Calculated properties

HSE06 run on CsKLi2ZrSe4 [P2] finished: computed energy gap = 3.4 eV
r²SCAN+D3(BJ) run on InAlTe3 [P21/m], under +1.2% shear between [010] and [001] finished: frequency of the lowest Γ-point optical mode (negative values denote imaginary frequencies) = 20.19 cm-1